DFT results

We ran PBE on ScAlGa2N4 [R3m] (-0.8% biaxial strain in the (0001) plane) and found that its softest optical mode frequency at q = 0 (negative if unstable) is 114.5 cm⁻¹, its average electronic part of the relative permittivity is 8.205 and its isotropically averaged refractive index n(λ → ∞) is 2.864.

We ran rigid-ion Morse (force field) on TiSiO4 [Cmmm] (-0.5% biaxial strain parallel to (001)) and found that its softest optical mode frequency at q = 0 (negative if unstable) is -35.75 cm⁻¹.

We ran GFN1-xTB (tight binding) on B4P2AsSb [Pmm2] (+2% uniaxial strain along [001]) and found that its softest optical mode frequency at q = 0 (negative if unstable) is 113.7 cm⁻¹.

We ran PET-OMAD-S (machine-learned potential) on Ca2Cd3Si [R-3m] and found that its softest optical mode frequency at q = 0 (negative if unstable) is 64.79 cm⁻¹.